Calculated properties

Crystal & Space group & Functional & Frequency of the lowest Γ-point optical mode (negative values denote imaginary frequencies) [cm⁻¹] \\
\hline
Sb$_{2}$InSn & #123 & PET-OMAD-S (machine-learned potential) & 14.65 \\